Computed values

r2SCAN with HSE06 band edges gives the Mg_In defect in barium indate in Ima2, #46 (Wyckoff 4b, (x, y, z) = (0.25, 0.56, 0.03)) (remark: further charges may be stable) a (0/1−) CTL above the VBM of 0.58 eV and a (0/1−) CTL below the CBM of 1.60 eV.
r²SCAN gives a dilute Cu solute in rock-salt NbC in Fm-3m (remark: it replaces C; with a chemical potential of 0.0 eV for the replaced atom) a solution energy E_sol (elemental solute reference) of 2.64 eV.
HSE predicts that a H_i-Zn_Ga pair in CuAu-I ordered In0.5Ga0.5As (chemically ordered alloy) (remark: shallow levels aren't counted) has a stable charge state for all Fermi levels in the gap of 0 e.
r2SCAN+U predicts that a substitutionally disordered alloy of FexZn1−xTa2O6 (x = 0.25) in P42/mnm, #136 has a heat of formation of -2.88 eV per atom.
r²SCAN predicts that chalcopyrite cadmium silicon arsenide has a V/N of 23.9 Å³/atom.
r2SCAN+rVV10 gives Pt3NiSe8 in R-3m, #166 a distance between the nearest nickel and selenium atoms of 2.41 Å and a distance between the nearest platinum and selenium atoms of 2.50 Å.
r²SCAN gives a (20-1) slab of FeSc2Ge2 in C2/m, #12 (Sc-terminated, with Ge beneath) an E_surf of 1.08 J/m2.
r2SCAN with HSE06 band edges gives the V_Mg defect in corundum-type Ta2Mg4O9 (Wyckoff position 4d (1/3, 2/3, 0.02)) a 300 K emission peak width (FWHM) for capture of a CBM electron by the -1 charge state of 0.75 eV.
HSE gives C on Si's site next to interstitial H in diamond cubic Si in Fd-3m a binding energy E_b (E_F at the VBM, energy cost of separating the pair) of 0.45 eV, a binding energy E_b (E_F at midgap, energy cost of separating the pair) of 0.79 eV, a binding energy E_b (E_F at the CBM, energy cost of separating the pair) of 0.70 eV and a binding energy E_b (neutral defects, energy cost of separating the pair) of 1.17 eV.
r2SCAN+rVV10 predicts that a dilute Mo solute in Nb3Te4 in P63/m (remark: it replaces Nb) has a ΔH_sol at saturation of 0.28 eV and a ΔV on adding the solute of -2.2 Å³ per solute atom.
r²SCAN predicts that a (100) slab of TaZrBa2O6 in Fm-3m, #225 (terminated by half a layer of Ba2O2, with ZrTaO4 beneath) has an electron work function of 2.01 eV.
r²SCAN predicts that a dilute Al impurity in β-tungsten monoboride (remark: it replaces W; with a chemical potential of -0.35 eV for the replaced atom) has a solution energy E_sol (elemental solute reference) of 0.33 eV.